First-principles data

formula  symmetry  system  theory  remark  result
La2B3Br  P-6m2  after r2SCAN structural relaxation  r2SCAN + SOC + Boltzmann transport with a constant mean free path  the same calculation in r2SCAN missed its lab check; the mean Hall coefficient's sign depends on the scattering that is assumed  weak-field ordinary Hall coefficient at 295 K with the magnetic field along the a axis -9.35 ×10⁻¹⁰ m³/C; R_H (ordinary, B → 0, B ∥ c, T = 295 K, negative if electron-like) 1.97 ×10⁻¹⁰ m³/C; direction-averaged initial slope dρ_H/dB of the ordinary Hall resistivity at 295 K (negative if electron-like) -5.58 ×10⁻¹⁰ m³/C
a free-standing (010) film of 8 cation layers cut from polar orthorhombic (Pca21) ZrO2  -  polar axis c, in-plane lattice relaxed, with areas as cut, bare  r2SCAN+rVV10  this method missed its lab check  surface relaxation of the metal-layer spacing d_1,2 compared with the bulk crystal (first layer outermost, mean of both surfaces) -3.6 %; surface relaxation of the metal-layer spacing d_2,3 compared with the bulk crystal (first layer outermost, mean of both surfaces) 0.3 %; surface relaxation of the metal-layer spacing d_3,4 compared with the bulk crystal (first layer outermost, mean of both surfaces) -0.5 %; surface relaxation of the metal-layer spacing d_4,5 compared with the bulk crystal (first layer outermost, mean of both surfaces) 0.0 %
nitrided SiO2 on the (0001) and (000-1) faces of 4H-SiC  -  interstitial H (charge 0; spin moment 1 μB; 1.0 Å into the amorphous SiO2 from the interface at the C face (000-1) of 4H-SiC; nearest its centre are H at 0.0 Å, O at 1.0 Å and O at 1.7 Å) in a stack  PBEsol on HSE06 geometries  atoms' shifts narrowly missed their lab check; one small model of the interface; the H stays a proton, with its electrons on the stack's own atoms  initial-state contribution to the defect-induced O 1s binding-energy shift of an atom 3.2 Å from the defect's center 0.08 eV; initial-state contribution to the defect-induced Si 2p binding-energy shift of an atom 3.2 Å from the defect's center 0.08 eV; initial-state contribution to the defect-induced Si 2p binding-energy shift of an atom 3.3 Å from the defect's center 0.06 eV
SiHCl3 on tetragonal WSi2(112) with Si termination  -  -  r2SCAN+rVV10//rev-vdW-DF2  the same calculation in rev-vdW-DF2 missed its lab check  E_ads (negative if bound) -0.41 eV; formation energy taking HCl(g), SiH4(g) and H2(g) as reference states -2.95 eV
CH3CHC(O)CCHC* → CH2CHC(O)CCHC* + H* on Mo(110)  -  -  r2SCAN+rVV10//rev-vdW-DF2  not checked against measurements  reaction energy for separately adsorbed reactants and products -0.71 eV
wurtzite GaN  -  H_i-F_i, net charge 0 e  r2SCAN  -  Ga Bader charge (one atom, 3.1 Å from the defect center) 1.62 e; Ga Bader charge (one atom, 3.4 Å from the defect center) 1.61 e; N Bader charge (one atom, 3.6 Å from the defect center) -1.61 e; N Bader charge (one atom, 4.4 Å from the defect center) -1.64 e; Ga Bader charge (one atom, 4.5 Å from the defect center) 1.60 e
HfO2:Sn (Pca2₁, Sn on 6.25% of cation sites)  -  (001) film, -2% biaxial strain, one Hf30Sn2O64 SQS  r2SCAN+rVV10  -  ECN of Sn 6.7; d_mean(Sn), bond length 2.105 Å; ECN of Hf 6.8; d_mean(Hf), bond length 2.116 Å; ECN of O 3.4; d_mean(O), bond length 2.113 Å
initially pristine α-quartz SiO2(0001) siloxane surface in which 4.9 oxygen atoms per nm² have each been exchanged for 2 F  -  reaction O(surface) + 2 HF(g) → 2 F(surface) + H2O(g), in-plane supercell area: 1.44 nm2  RPBE//r2SCAN+rVV10  not checked against measurements; a rebuilt layer, which a real surface needn't reach  mean reaction energy between zero coverage and this coverage -1.46 eV; interval-averaged reaction energy (coverage from 3.5/nm² to the current coverage) -1.35 eV
amorphous In-Zn-O with In:Zn = 1:3  -  Zn atom (bonded to 4 O; 3.72 Å from the defect) at an O vacancy holding one H (charge -1; as H on metal; the missing O was bonded to 4 Zn; nearest metals Zn at 1.3 Å, Zn at 1.7 Å, Zn at 1.7 Å, Zn at 2.8 Å and In at 3.3 Å)  LAK on r2SCAN geometries  such values missed their lab check; a learned potential made the glass; it may ionize in a larger cell; metals trap two of the electrons, and in HSE06 such forms are almost never as stable as charge +1; includes a lasting rearrangement of the glass  ⁶⁷Zn quadrupolar coupling constant C_Q -17.7 MHz
(0001)-oriented α-Al2O3 with its surface hydroxylated to 15.3 bridging OH per nm²  -  C atom (in a molecule with no bond to the surface; bonded to H, O and 2 C) of intact adsorbed iPrOH, adsorbate coverage of 0.73 per nm²  PBEsol ΔSCF on r2SCAN+rVV10 geometries  not checked against measurements  core-level C 1s binding-energy shift (relative to C bonded to H, O and 2 C in gaseous iPrOH) -1.11 eV
clean (100) surface of TiN  -  reaction Mo(NMe2)4 → C8H23MoN4* + H* (by C-H scission, on the surface's metal atoms; Mo(NMe2)4 = tetrakis(dimethylamido)molybdenum) at a full inhibitor layer of aniline (bound by aniline → C6H6N* + ½ H2; 4.5 per nm²), less one molecule per cell,, 1.78 nm² supercell, gas pressure 10 Pa  transition-state theory on r2SCAN+rVV10  not checked against measurements; from a constrained structure, not a true saddle; other bonds change too; with estimated vibrations  log10 k_r (reverse reaction, k_r in s⁻¹) at 250 °C 7.2
aqueous Si–Si hydrolysis of the silicon model cluster Si(OH)3–SiH3  -  +4 explicit H2O, pure H2O, associative  B3LYP-D4/C-PCM  this method missed its lab check  free energy rise between the two structures that determine the ωB97M-V barrier (25 °C) 103.3 kJ/mol